Calculated properties

formula, symmetry, system, method, remark, result, experiment
MgHfBi, -, "(100) film, film thickness ca. 11 Å, Miller indices {110} in the underlying tetragonal lattice, Hg substitution at the outermost Mg positions", HISS, -, calculated electronic band gap 0.00 eV, -
In5Ga2Sb7, I-4m2, "Si substituting for Sb (site 3 of 4), 1 in 14", r2SCAN meta-GGA, -, substitution energy 1.22 eV, -
BeAg2SiTe2Se2, C2, -, LAK, -, V/N 26.6 Å3/atom, -
Li3As, "P63/mmc, hexagonal", "neutral interstitial Ar atom, periodic cell with 24 atoms", HSE06 hybrid DFT, -, calculated widest DOS gap near the Fermi level E_F 1.028 eV; calculated occupied-unoccupied gap 1.028 eV, -
CaLa2As2(1 0 0), "P4/mbm, tetragonal", 8.0 Å thick layer, r2SCAN meta-GGA, -, mean distance to the closest neighbouring atom 2.917 angstrom; geometric slab thickness excluding atomic radii 6.378 angstrom; smallest interatomic separation 2.865 angstrom, -
ordered Mg0.5Zn0.5S(1 1 0), "I-42d, tetragonal", 3.9 Å thick layer, r2SCAN meta-GGA, -, mean distance to the closest neighbouring atom 2.264 angstrom; geometric slab thickness excluding atomic radii 2.295 angstrom; smallest interatomic separation 2.208 angstrom, -
TiMo5N6, "I4/mmm, tetragonal", -, vdW-DF-C09, doubtful: it includes the strain energy of another functional's geometry, ΔH_f -0.87 eV atom⁻¹, -
ZrSc7Pt4Zn2, Cm, middle pair, r2SCAN meta-GGA, -, density of electronic states g(E) within roughly 0.4 eV on either side of the Fermi level 0.643 states/eV per atom; energy change ΔE on forming the pair from isolated defects -0.145 eV, -
Mg3HfTi2N6, "C2/m, monoclinic", -, r²SCAN0, -, calculated widest DOS gap near the Fermi level E_F 2.458 eV; calculated occupied-unoccupied gap 2.458 eV, -
MgRh3B, "C2, monoclinic", "Cd-on-Mg substitution, 1/6 substitution", HSE06 hybrid DFT, -, substitution energy 1.03 eV, -
orthorhombic-II ZrO2, -, -, DFT (PBEsol), -, ΔH_f -3.50 eV atom⁻¹, "ZrO2 (baddeleyite, P21/c): formation enthalpy = -1100.6 kJ/mol (298 K)"
TiMo6, Fmmm, "(100) surface, 7.8 Å film", DFT (PBEsol), -, vacuum work function 4.01 eV, -
Ac2S2Te, "P-3m1, trigonal", -, PET-MAD-S 1.6+D3(BJ) (machine-learned potential), -, ΔH_f -2.30 eV atom⁻¹, -
Sc3As2Se, "C2/c, monoclinic", -, r2SCAN meta-GGA, -, V/N 20.5 Å3/atom, -
HfTi5Ga6(0 0 1), "Immm, orthorhombic", 6.0 Å thick layer, HSE06 hybrid DFT, doubtful: it includes the strain energy of another functional's geometry, γ_surf 1.78 J m-2, -
MgMnIn4Se8, R3m, "Bi substituting for Se (next to 3 In and 1 Mg), 1 in 16", HSE12s, not the ground state, total spin magnetic moment of the cell 9.266 μ_B; highest spin moment of any atom 4.675 μ_B, -